DFT results

orthorhombic GeSi<sub>3</sub>O<sub>8</sub> [Immm, no. 71], biaxially strained by +0.75% in the (001) plane by GGA-PBEsol => V/N 8.4 Å^3/atom
hexagonal Ti<sub>2</sub>P [P-62m, no. 189] by SevenNet-0 (machine-learned potential) => ΔE<sub>f</sub> -1.15 eV per atom
tetragonal TiHfCN [P4/mmm, no. 123], biaxially strained by -1% in the (001) plane by PET-OMat-S (machine-learned potential) => strain energy 3.881 meV atom⁻¹, mean in-plane stress σ<sub>∥</sub> (positive = tensile) -5.705 GPa
trigonal Ga<sub>3</sub>PAsSb [P3m1, no. 156] by GGA-PBE (remark: doubtful: it includes the strain energy of another functional's geometry) => ΔE<sub>f</sub> -0.25 eV per atom
Sn2GeGa [Cm] by PET-MAD-S 1.6 (machine-learned potential) => V/N 23.0 Å^3/atom
trigonal La<sub>2</sub>YAlO<sub>6</sub> [P3m1, no. 156] by GGA-PBE => electron effective mass 0.62 m_e
tetragonal BaCaTi<sub>2</sub>O<sub>6</sub> [P4mm, no. 99], (001)-plane biaxial strain: +3%, cell clamped out of plane by MS2 (remark: doubtful) => reciprocal of the direction-averaged inverse hole effective mass 1.642 m_e
trigonal In<sub>2</sub>GaSb<sub>3</sub> [P3m1, no. 156] by PET-OMat-S (machine-learned potential) => V/N 34.4 Å^3/atom
hexagonal zinc sulfide [P6<sub>3</sub>/mmc, no. 194] by LDA => total-energy difference E − E_R3m 200.0 meV atom⁻¹
rhombohedral SbInSeTe<sub>2</sub> [R3m, no. 160], keeping the SbGaSeTe<sub>2</sub> lattice by LDA => density of states within about 0.2 eV of the Fermi energy 0.134 states/eV per atom
Nb3Rh [Pm-3n], +3% uniaxial strain along [110] by PW91 => density of states within about 0.2 eV of the Fermi energy 0.806 states/eV per atom
FeTaS4 [P-6m2] by PBE+D3(BJ) => density of states within about 0.2 eV of the Fermi energy 0.637 states/eV per atom, spin polarization near the Fermi level -16.01 %, maximum local spin moment 1.502 μ_B